{"compound": "In-Ga-Zn oxide (amorphous, 5:1:6 metal atomic ratio)", "system": "Ga atom (bonded to 4 O; 2.58 Å from the defect) at interstitial H (charge +1; as a hydroxyl; nearest metals Zn at 2.4 Å, Ga at 2.6 Å, Zn at 2.6 Å, Zn at 2.7 Å and In at 2.8 Å)", "method": "HSE06 on r2SCAN geometries", "remark": "such values missed their lab check; a learned potential made the glass; the sign means little, as η is near 1", "NQCC C_Q for Ga-71 [MHz]": -10.2}
{"compound": "the aqueous cleavage of the Ti-O bond of Ti(OH)F2-OTi(OH)3 (a cluster model of TiO2) by acid hydrolysis with H3O⁺", "system": "3 further explicit waters, etchant at 1 mol/L, hydrolysis", "method": "ωB97M-V/SMD//B3LYP-D4", "remark": "this method missed its lab check; includes the metal's uptake of water; the metal may hold too few waters; forms with a further bridge, which can be much lower, were left out", "Gibbs energy change ΔG for forming the prereaction complex from the separated reactants at 25 °C [kJ/mol]": -37.6, "relative Gibbs free energy of the Ti–O cleavage TS at 25 °C (separated reactants = 0) [kJ/mol]": 9.4, "ΔG_PC relative to isolated reactants (T = 25 °C) [kJ/mol]": -0.9}
{"compound": "free-standing GeO2 in the rutile structure (P42/mnm, (110) slab, thickness = 6 cation layers)", "system": "2 × 1 lateral supercell, no passivation, N_O ×2 and V_O ×1 per 36 Å² cell, dopants in the second cation plane", "method": "r2SCAN+rVV10", "remark": "not checked against measurements", "ΔE_sol (reactant NH3, product H2O) [eV per N]": 2.433, "doping-induced change in the vacuum level difference (dopant-side surface minus opposite surface) [eV]": -1.67}
{"compound": "CH2CCH adsorbed on Rh(100)", "method": "RPBE//rev-vdW-DF2", "remark": "the same calculation in rev-vdW-DF2 missed its lab check", "E_form using CH4 gas and H2 gas as references [eV]": 3.24}
{"compound": "tetragonal ZrSiO4", "space_group": "I41/amd", "system": "point defect Zn(i)", "method": "DFT-r2SCAN", "remark": "the spin is unsure; a lower state may be missing", "unpaired-electron count n_unp at a net charge of +2": 0.0, "unpaired-electron count n_unp at a net charge of +1": 1, "unpaired-electron count n_unp at a net charge of 0": 0.0, "m_loc(Zn), q = +1, PAW-sphere projection [μB]": 0.13}
{"compound": "β-Ga2O3", "system": "point defect Zn(Ga), Ga site type: 4 × O at mean 1.84 Å, spin polarization 1 μB at q = 0 and 0 μB at q = -1, metastable minimum used for q = -1", "method": "r2SCAN + one-dimensional multiphonon theory with HSE06 coupling", "remark": "the host also self-traps holes; from an extrapolated curve; near or past the s-wave limit, so it only shows fast capture; such values missed their lab check badly, and real capture can be far faster", "direct MPE hole capture cross section at room temperature (initial charge -1) [cm²]": 2.6e-14}
{"compound": "Ru(0001), with a full layer of H in fcc hollows", "system": "C atom (in a molecule with no bond to the surface; bonded to 3 H and N; one of 6 alike) of intact adsorbed HfCp(NMe2)3, coverage 0.99 per nm²", "method": "r2SCAN on r2SCAN+rVV10 geometries", "remark": "at best metastable, as a reacted form is lower", "net Bader charge of the carbon atom in the ground state [e]": 0.33, "Bader charge of C with the core hole (hole charge included) [e]": -0.75, "core-hole-induced increase in the adsorbate's Bader electron count (overestimates CT)": 0.31}
{"compound": "inward diffusion of F at the Si-terminated hexagonal MoSi2(10-11) surface", "system": "the most weakly bound atom of an adsorbed layer of 5.6 F atoms/nm² (4 per cell), with the others left on the surface, from its most stable site up to 2.15 Å deep to that 2.15 to 4.3 Å deep", "method": "r2SCAN+rVV10 on rescaled rev-vdW-DF2 geometries", "remark": "not checked against measurements; metastable, as a structure with a displaced host atom lies lower; the saddle leads to a state with a displaced host atom; not the effective barrier, as the route passes a lower minimum that would trap the atom", "energy of the saddle point relative to the starting site, without zero-point energy [eV]": 0.47}
{"compound": "MoS2", "system": "S primary knock-on atom (PKA), 2H polytype, 3 Mo bonds, 150-atom cell, 0 K, lattice relaxed with r2SCAN+rVV10, recoil direction [0.8 -1 0.2 -0.14], 60° from a bond, straight path passing 1.4 Å from the S atom 2.8 Å ahead, single trajectory, initial kinetic energy 13.1 eV", "method": "r2SCAN molecular dynamics", "PKA displacement magnitude Δr(t = 442.99 fs) [Å]": 4.73}
{"compound": "the gas-phase dissociative electron attachment e⁻ + Ta(CH2SiMe3)Cl4 → Ta(CH2SiMe3)Cl3⁻ + Cl", "method": "PBE0-D3(BJ)//ωB97X-D3(BJ)", "remark": "not checked against measurements; a ground state's spin is unsure", "thermodynamic energy threshold E_thr at 0 K [eV]": 2.52}
{"compound": "(11-20) face of 4H-SiC, initially bare, after uptake of 14.9 Cl per square nanometre", "system": "1.07 nm² slab cell", "method": "HSE06//r2SCAN+rVV10", "remark": "a rebuilt layer, which a real surface needn't reach; r2SCAN+rVV10 missed its lab check on level shifts", "highest occupied state of the slab's upper half relative to the vacuum level [eV]": -6.69, "E_LUMO − E_vac for the upper half of the slab [eV]": -4.00}
{"compound": "WCl5 + bare rutile SnO2(110) system", "system": "coverage 0.78 per nm², reacted: split into WCl4 (on O and Sn) and Cl (on Sn), 1 W-Cl bond opened", "method": "r2SCAN+rVV10", "remark": "not checked against measurements; electrons probably enter the slab's conduction band, so it's sensitive to the cell and method; depends on the slab's thickness; other products may be lower", "adsorption energy with surface reaction, referenced to the gas-phase molecule (exothermic negative) [eV]": -3.27}
{"compound": "Si-terminated IrSi(011) with one Ir atom 0.6 Å below the surface replaced by Zr", "system": "c > a > b cell setting, Zr does not stay on the site when relaxed", "method": "BEEF-vdW on rescaled rev-vdW-DF2 geometries", "remark": "the same calculation in rev-vdW-DF2 missed its lab check on pure metals; reference state: a whole plane shifted sideways, so it may depend on the slab's size", "energy of the impurity at this site relative to the same kind of site 3.5 Å deep (negative means more stable here) [eV]": -0.20}
{"compound": "(0001) surface of α-Al2O3, hydroxylated with 15.3 bridging OH per nm²", "system": "reaction O-H* + Ti(C5Me5)(OMe)3 → O-Ti(C5Me5)(OMe)2* + MeOH (first ligand exchange), A_cell = 1.37 nm²", "method": "HSE06-D3(BJ)//r2SCAN+rVV10", "remark": "not checked against measurements", "binding energy of the reactant to the surface (negative if bound) [eV]": -1.20, "ΔE from infinitely separated reactants to infinitely separated products for the best of the sites tested [eV]": -0.35}
{"compound": "Ge(100)-2×1 saturated with one SH and one H per dimer (SH groups aligned on one side of the row)", "system": "band of the bend of SH bonded to Ge (3 modes per cell) at the reacting site before the step S-H* + Hf(NMe2)4 → S-Hf(NMe2)3* + HNMe2, 1.3 nm² per periodic cell", "method": "r2SCAN+rVV10", "intensity-weighted band centre (harmonic) [cm-1]": 726, "ω_harm (D in place of H) [cm-1]": 527}
{"compound": "gaseous NbCl5(thf)", "system": "name: pentachloro(tetrahydrofuran)niobium", "method": "B2GP-PLYP-D3(BJ)//ωB97X-D3(BJ)", "remark": "not checked against measurements", "vertical ionization potential [eV]": 10.29, "IE_ad [eV]": 9.35, "vertical EA [eV]": 2.31, "adiabatic electron affinity EA_ad [eV]": 2.69, "vertical detachment energy of the anion [eV]": 2.87}
{"compound": "In-Ga-Zn oxide (amorphous, 1:2:1 metal atomic ratio)", "system": "O atom (bonded to 1 Ga and 2 Zn; 2.95 Å from the defect) at an O vacancy holding one H (charge -1; as H on metal; the missing O was bonded to 1 In, 1 Ga and 1 Zn; nearest metals In at 1.6 Å, Zn at 1.9 Å, Ga at 2.1 Å, Ga at 3.1 Å and Ga at 3.3 Å)", "method": "DFT-r2SCAN", "remark": "such values missed their lab check; a learned potential made the glass; it may ionize in a larger cell; metals trap two of the electrons, and in HSE06 such forms are almost never as stable as charge +1; includes a lasting rearrangement of the glass", "C_Q(¹⁷O) [MHz]": 5.81, "quadrupolar asymmetry": 0.38}
{"compound": "adsorbed CH3N(CH3)CH2C(CH3)O on Al-terminated NiAl(100)", "method": "optB88-vdW//rev-vdW-DF2", "remark": "the same calculation in rev-vdW-DF2 missed its lab check", "E_ads (negative if bound) [eV]": -3.51, "formation energy (gas-phase reference states: CH4, H2O, NH3, H2) [eV]": 1.83}
{"compound": "a bilayer of ZrSSe (S-Zr-Se from the bottom) on GaSe sliding from AbbA BcA to AbbA CaB stacking", "system": "sites lettered from the bottom, anions in capitals, strained to a common lattice", "method": "r2SCAN+rVV10", "remark": "not checked against measurements; the shear stress is rough", "peak interlayer shear stress (out of AbbA BcA stacking) [MPa]": 338}
{"compound": "N substituting for O near the SiO2/Al0.25Ga0.75N interfaces on both polar faces", "system": "1.1 Å into amorphous SiO2 from interface 1 (metal-polar Al0.25Ga0.75N(0001)/SiO2), site bonded to 1 Al and 1 Si", "method": "DFT-HSE06", "remark": "one site in one model; this method missed its lab check; includes rebonding", "optical (vertical) defect level for charge 0 → +1, referenced to the valence band edge of Al0.25Ga0.75N [eV]": -0.04, "Franck-Condon shift in the final state of the 0 → +1 charge transition [eV]": 1.71, "ΔQ (+1/0) [amu^½ Å]": 9.2}
{"compound": "cubic Ir", "space_group": "Fm-3m", "system": "Cu_Ir–O_Ir pair (with O off-center), 108-site supercell, pair separation 2.89 Å, lattice-site separation 2.72 Å, 1 common host neighbor, O coordinated by 3 Ir", "method": "PBEsol on rescaled r2SCAN geometries", "remark": "the same calculation in r2SCAN missed its lab check on indium's pairs in Cu and Ag; may include binding to the vacancy beside O", "E_bind (> 0 attractive, < 0 repulsive) [eV]": 0.121}
{"compound": "HF2⁻-mediated Si–O bond scission in the SiO2 model cluster Si(OH)2F-OSiH3 in water", "system": "1 M etchant, no further explicit water, associative path", "method": "LC-ωPBE-D3(BJ)/SMD//B3LYP-D4", "remark": "this method missed its lab check; the change with temperature is unreliable; with so few waters the barrier may be far off", "log10 of the Eyring rate constant per bond (s⁻¹) at 80 °C and 1 M etchant": 6.7}
{"compound": "cubic Y2O3", "system": "point defect Ca(Y), on Y bonded to 6 O at 2.28 Å on average, magnetization 1 μB per cell at charge 0 and 0 μB per cell at charge -1", "method": "HSE06 + one-dimensional multiphonon theory", "remark": "the same atoms are lower as another defect; the host also self-traps holes; from an extrapolated curve; near or past the s-wave limit, so it only shows fast capture; such values missed their lab check badly, and real capture can be far faster", "direct MPE hole capture cross section at room temperature (initial charge -1) [cm²]": 4.7e-14, "direct MPE hole capture cross section at 150 K (initial charge -1) [cm²]": 7e-14, "direct MPE hole capture cross section at 450 K (initial charge -1) [cm²]": 3.7e-14, "hole capture coefficient C_p at room temperature by direct multiphonon capture, initial charge state -1 [cm³/s]": 3.2e-07, "activation energy of the hole capture cross section near 300 K for charge state -1 [eV]": -0.01}
{"compound": "NbI5* → NbI4* + I* on the Si-terminated NbSi2(10-12) surface with 3.3 N(CH3)2/nm² preadsorbed", "system": "slab cell with a surface area of 1.53 nm²", "method": "rev-vdW-DF2", "remark": "this method missed its lab check on clean surfaces' barriers; the barrier may be too high, as the path starts above the reactants' lowest state; the saddle has no imaginary mode on a rigid slab; the surface itself rearranges; the layer rearranges into a higher form than its reference, and a lower one may exist; the search may have missed a lower arrangement of the layer", "E_a from the adsorbed reactant [eV]": 0.99, "saddle-point energy with respect to the gaseous reactant [eV]": -1.69, "change in transition-state energy from the clean surface, with both energies relative to the gas [eV]": 1.79}